{"formula": "gaseous Co(C17H23)2 (C17H23 has SMILES CC(C)(C)c1c[c-](C(C)(C)C)c2ccccc12)", "case": "from the crystal with space group P21/c, 4 formula units per primitive cell", "xc": "r2SCAN on an unrelaxed geometry taken from a crystal", "S = 3/2 − S = 1/2 energy difference [kJ mol⁻¹]": 41, "S = 5/2 − S = 1/2 energy difference [kJ mol⁻¹]": 357}